Computed values

## monoclinic HfO2 (P2_1/c), gap: HSE06, wavelength: 589, thickness: 500
r²SCAN with independent particles and HSE06's gap results
variation of the optical absorption onset with polarisation: 0.61 eV
absorption coefficient at 589 nm: 0.00 per μm
photovoltaic efficiency limit for an absorber thickness of 500 nm: 0.0 %
IPA optical dielectric constant: 4.26
Abbe number (ν_d): 48.9
lab value: HfO2 (phase not stated): electronic permittivity 4 (refractive index squared)

## Ag2InBS4 (I-4), gap: HSE06, wavelength: 248, thickness: 500
r²SCAN with independent particles and HSE06's gap results
variation of the optical absorption onset with polarisation: 0.12 eV
absorption coefficient at 248 nm: 47.00 per μm
photovoltaic efficiency limit for an absorber thickness of 500 nm: 10.9 %
IPA optical dielectric constant: 6.37